Simulation summary

At the r2SCAN + SOC level, Na₃O₄P (space group Pmn2₁) shows a spin-splitting energy ΔE (VB) of 0.00 meV and a conduction-band spin splitting of 0.00 meV.

At the r2SCAN + SOC level, N₂O₆Sr (space group Pa3̄) shows a spin-splitting energy ΔE (VB) of 0.00 meV, a spin-splitting coefficient α_VB of 0.00 eV Å, a conduction-band spin splitting of 0.00 meV and a spin-splitting strength α in the conduction band of 0.00 eV Å.

At the r2SCAN + SOC level, Ba₂Se₃ (space group Cmc2₁) shows a spin-splitting energy ΔE (VB) of 0.00 meV, a spin-splitting coefficient α_VB of 0.10 eV Å, a conduction-band spin splitting of 1 meV and a spin-splitting strength α in the conduction band of 0.13 eV Å.

At the r2SCAN + SOC level, Sr3Sc4O9 (space group R3) shows a spin-splitting energy ΔE (VB) of 0.00 meV and a conduction-band spin splitting of 0.00 meV.

At the r2SCAN + SOC level, CeCl₆Tl₂ (space group P2₁/c) shows a spin-splitting energy ΔE (VB) of 0.00 meV, a spin-splitting coefficient α_VB of 0.00 eV Å, a conduction-band spin splitting of 0.00 meV and a spin-splitting strength α in the conduction band of 0.00 eV Å.

At the r2SCAN + SOC level, Cl₈Ga₂Sr (space group P2/c) shows a spin-splitting energy ΔE (VB) of 0.00 meV, a spin-splitting coefficient α_VB of 0.00 eV Å, a conduction-band spin splitting of 0.00 meV and a spin-splitting strength α in the conduction band of 0.00 eV Å.

At the r2SCAN + SOC level, P (space group P-3m1) shows a spin-splitting energy ΔE (VB) of 0.00 meV, a spin-splitting coefficient α_VB of 0.00 eV Å, a conduction-band spin splitting of 0.00 meV and a spin-splitting strength α in the conduction band of 0.00 eV Å.

At the r2SCAN + SOC level, BiCaF₆Na (space group P3) shows a spin-splitting energy ΔE (VB) of 0.00 meV and a conduction-band spin splitting of 190 meV.

At the r2SCAN + SOC level, La₄O₄Se₄Ti (space group C2/m) shows a spin-splitting energy ΔE (VB) of 0.00 meV, a spin-splitting coefficient α_VB of 0.00 eV Å, a conduction-band spin splitting of 0.00 meV and a spin-splitting strength α in the conduction band of 0.00 eV Å.

At the r2SCAN + SOC level, BaLi₂SnTe₄ (space group I4̄2m) shows a spin-splitting energy ΔE (VB) of 2 meV, a spin-splitting coefficient α_VB of 0.11 eV Å and a conduction-band spin splitting of 0.00 meV.

At the r2SCAN + SOC level, Cs3BaCd2Cl9 (space group P-3m1) shows a spin-splitting energy ΔE (VB) of 0.00 meV, a spin-splitting coefficient α_VB of 0.00 eV Å, a conduction-band spin splitting of 0.00 meV and a spin-splitting strength α in the conduction band of 0.00 eV Å.

At the r2SCAN + SOC level, Lu2CI2 (space group R-3m) shows a spin-splitting energy ΔE (VB) of 0.00 meV, a spin-splitting coefficient α_VB of 0.00 eV Å, a conduction-band spin splitting of 0.00 meV and a spin-splitting strength α in the conduction band of 0.00 eV Å.